Be-doped tetragonal (P42/nmc) Hf0.5Zr0.5O2 with Be on 3.12% of cation sites and compensating vacancies on 1.56% of O sites, +2% biaxial strain relative to the polar phase's (001) plane, lowest-energy orientation for this phase, one Zr16Hf15BeO63 SQS cell by LDA (remark: the same calculation in r2SCAN+rVV10 missed its lab check; the tetragonal cell is distorted, and is tetragonal only on average) => total energy difference with respect to the Pca2_1 ferroelectric film 17.5 meV per formula unit